Task: estimate the harmonic transition-state theory on r2SCAN+rVV10//rev-vdW-DF2 result for the reaction Hf(cyclo[CCHCHCHCH])(N(CH3)2)3* → Hf(N(CH3)2)3* + cyclo[CCHCHCHCH]* on Si-terminated HfSi(210) (axes b < c < a) (remark: the same calculation in rev-vdW-DF2 missed its lab check on barriers).
Answer: log10 of the reverse rate constant in s⁻¹ at 300 °C, per site at unit coverages -0.2